Calculated properties

[r2SCAN+rVV10] one Br atom on free-standing graphene with a divacancy whose 4 rim atoms are replaced by O, at the transition state for passing through (remark: bonds of the sheet break open): harmonic wavenumber ν̃ of the highest-frequency guest mode (rigid membrane) = 332 cm^-1, 2nd highest harmonic normal-mode frequency of the guest with all host atoms fixed = 187 cm^-1
[r2SCAN+rVV10] one Se atom on free-standing graphene with a divacancy rebuilt as three pentagons and three heptagons, at the maximum of the minimum-energy path through the sheet (remark: bonds of the sheet break open; within the noise): 3rd largest harmonic wavenumber of the guest, substrate held fixed, imaginary frequencies negative = -78 cm^-1
[r2SCAN+rVV10] one O2 molecule on free-standing graphene with a divacancy whose 4 rim atoms are replaced by N, at the transition state for passing through (remark: the gas bonds to the opening on its way, and may stay there; the molecule splits and forms again on the way; the molecule can also react with the sheet): harmonic wavenumber ν̃ of the highest-frequency guest mode (rigid membrane) = 753 cm^-1, 2nd highest harmonic normal-mode frequency of the guest with all host atoms fixed = 408 cm^-1, ω_harm of the guest (3rd highest mode, frozen sheet) = 348 cm^-1, harmonic wavenumber of guest mode 4 in descending order of frequency (sheet held fixed) = 311 cm^-1, real wavenumber along the path with the sheet held still = 597 cm-1
[r2SCAN+rVV10] one H2O molecule on free-standing monolayer H-phase MoS2 with a hole of one hexagonal ring (three Mo and three S columns), at the maximum of the minimum-energy path through the sheet (remark: the gas bonds to the opening on its way, and may stay there; the molecule can also react with the sheet): harmonic wavenumber ν̃ of the highest-frequency guest mode (rigid membrane) = 3646 cm^-1, 2nd highest harmonic normal-mode frequency of the guest with all host atoms fixed = 3529 cm^-1, ω_harm of the guest (3rd highest mode, frozen sheet) = 1481 cm^-1, harmonic wavenumber of guest mode 4 in descending order of frequency (sheet held fixed) = 645 cm^-1, harmonic wavenumber of guest mode 5 in descending order of frequency (sheet held fixed) = 396 cm^-1, harmonic wavenumber of guest mode 6 in descending order of frequency (sheet held fixed) = 353 cm^-1
[r2SCAN+rVV10] one S atom on free-standing graphene with a six-atom hole (one ring) whose 6 rim atoms each carry one H, at the transition state for passing through: harmonic wavenumber ν̃ of the highest-frequency guest mode (rigid membrane) = 393 cm^-1, 2nd highest harmonic normal-mode frequency of the guest with all host atoms fixed = 210 cm^-1, ω_harm of the guest (3rd highest mode, frozen sheet) = 153 cm^-1